DFT results

crystal & space group & case & theory & remark & result \\
\hline
4H-SiC & #186 & complex formed by beryllium on the silicon site and nitrogen on the carbon site, 4H polytype, charge 0, spin 1/2, on the hexagonal site of C and the hexagonal site of Si, about Cs symmetry, nucleus: N with 3 Si at 1.85 Å and 1 Be at 1.89 Å, part of the defect, 3.25 Å from the atom with the most spin & DD-PBE0 on HSE06 geometries & - & isotropic ¹⁴N hfcc 0.10 MHz; axial part b of the ¹⁴N hyperfine interaction (A∥ = a$_{iso}$ + 2b) 0.58 MHz; ¹⁴N nuclear quadrupole coupling constant -1.16 MHz; atomic spin population (Voronoi partitioning) 0.009 electrons \\
amorphous GeO2 & - & one Ar atom, at one cell's bottleneck, in a ring of 8 Ge and 8 O atoms, centred 2.09 Å from the nearest atom of the undisturbed glass, closest contact Ar to O 2.60 Å & r2SCAN on r2SCAN+rVV10 geometries & not checked against measurements; a learned potential made the glass & E$_{a}$ for permeation (highest transition state on the easiest route through the glass vs. the free gas) 1.18 eV; diffusion barrier (highest point on the lowest-barrier path through the glass, relative to the lowest-energy site) 1.26 eV \\
polar orthorhombic (Pca21) ZrO2 with Ca on 3.12% of the cation sites and Nb on 6.25% of the cation sites & - & stress-free, one quasi-random Zr29Nb2CaO64 cell, uniform polarization reversal with oxygen crossing the cation planes, through Pbcm & HSE06 on r2SCAN+rVV10 geometries & not checked against measurements & switching barrier E$_{b}$ 156.9 meV per formula unit \\
silicon dangling bond with two Si neighbors and one O neighbor, near the interface between Si(001) and HfO$_{2}$ & - & 0.4 Å into the Si from interface 1, the upper (001) face of Si against HfO2, total charge 0, reaction: Si-H + H′2 → Si-H′ + HH′ & HSE06 + transition-state theory with a kT/h prefactor & one path at one site in one model; this method missed its lab check & log10 of the forward rate constant (s⁻¹) from the ZPE-corrected barrier at 125 °C -12.7; log10 of the forward rate constant (s⁻¹) from the ZPE-corrected barrier at 400 °C -2.0 \\
one F atom on free-standing monolayer H-phase WSe$_{2}$ with the closest cross-face pair of Se vacancies & - & - & HSE06-D3(BJ) on r2SCAN+rVV10 geometries & r2SCAN+rVV10 missed the one such barrier measured; bonds of the sheet break open; partly strain, at r2SCAN+rVV10's lattice constant & E$_{TS}$ for permeation (relative to the free atom) -1.75 eV; energy of the penetration transition state referenced to ½ F$_{2}$ -0.99 eV; saddle-point energy for passage through the sheet, relative to the pristine-sheet adatom -0.50 eV \\
cubic ordered Ga$_{0.875}$Al$_{0.125}$As & #216 & argon interstitial, alloy with ordered site occupancies & r2SCAN with HSE06 band edges & a lower state may be missing & only stable charge state 0.00 e \\
In-Ga-Zn oxide (amorphous, 1:2:1 metal atomic ratio) & - & Ga atom (neighbours O at 1.90, 1.92, 2.06 and 2.12 Å; H at 1.60 Å; nearest metal Zn at 2.86 Å; 1.6 Å from the defect) at interstitial H (charge -1; as H on metal; nearest metals Ga at 1.6 Å, In at 2.1 Å, Zn at 2.9 Å, Zn at 3.4 Å and Zn at 3.4 Å) & DFT-r2SCAN & such values missed their lab check; a learned potential made the glass; usually not the lowest form at this charge; includes a lasting rearrangement of the glass & ⁷¹Ga quadrupole coupling constant (C_Q) 22.0 MHz; asymmetry parameter of the nuclear quadrupole interaction 0.82 \\
SrO-terminated tetragonal SrTiO$_{3}$ (001), bare before modification, with 9.9 O/nm² substituted by 2 F each & - & reaction O(surface) + F2(g) → 2 F(surface) + 1/2 O2(g), 1.21 nm^2 surface supercell & HSE06//r2SCAN+rVV10 & not checked against measurements; a rebuilt layer, which a real surface needn't reach & ΔE$_{r}$ averaged over coverage from 0 to this value -5.51 eV \\